Crystal, Space group, Functional, Remark, Density of states within about 0.4 eV of the Fermi level [states/eV per atom]
NbSe₄Ti, "C2/m, monoclinic", LDA+U, "doubtful: the average over energy may be far from the value at the Fermi level itself, and can even change the other way", 0.467